Simulation summary

Within ωB97M-V/SMD//B3LYP-D4, the aqueous cleavage of the Si-O bond of SiF3-OSiH3 (a cluster model of SiO2) by F⁻ (4 further explicit waters, etchant at 1 mol/L, associative path) (remark: this method missed its lab check) is found to have an electronic energy of adduct IM1 with respect to the separated reactants of -105.9 kJ/mol, an electronic energy of the second transition state (formation of the Si–O bond) with respect to the isolated reactants of -85.5 kJ/mol, an electronic energy of the adduct intermediate IM2 with respect to the separated reactants of -108.7 kJ/mol, a TS3 electronic energy relative to the sum of the isolated reactant energies (2-fold H transfer) of -73.9 kJ/mol, an electronic energy of INT3 (adduct) relative to the separated reactants of -78.9 kJ/mol and a ΔE_elec(separated reactants → TS4, H transfer) of -79.5 kJ/mol.